Within r2SCAN meta-GGA, tetragonal BaHfN2 [I-42d, #122] is found to have a volume per atom of 19.1 Å^3/atom.